Computed values

When Ba2PbZrO6 (barium lead zirconium oxide) (R-3) is calculated with r2SCAN meta-GGA, the magnetic moment per atom is 0.0 μ_B/atom. We ran r2SCAN meta-GGA on the Li-Sc-Al compound Li4ScAl (P4/nmm) and found that its magnetic moment per atom is 0.0 μ_B/atom. We ran r2SCAN meta-GGA on LiCa2Si3 (lithium calcium silicide) (Fmmm) and found that its magnetic moment per atom is 0.0 μ_B/atom. We ran HSE06 hybrid DFT on CsZnPO4 (Pna21) and found that its magnetic moment per atom is 0.0 μ_B/atom.